DFT results

According to r²SCAN, rutile tin dioxide has a structural energy difference relative to the Fddd form of -512.6 meV/atom.
According to rSCAN, titanium disilicide in Fm-3m (remark: doubtful: it includes the strain energy of another functional's geometry) has a structural energy difference relative to the Fddd form of 698.5 meV/atom.
According to WC, C49 hafnium disilicide (remark: doubtful: it includes the strain energy of another functional's geometry) has a structural energy difference relative to the Fddd form of -52.46 meV/atom.
According to MACE-MPA-0 (machine-learned potential), silica in I4_1/amd has a structural energy difference relative to the Fddd form of 248.9 meV/atom.
According to MACE-MPA-0 (machine-learned potential), tantalum disilicide in I4/mmm has a structural energy difference relative to the Fddd form of 65.95 meV/atom.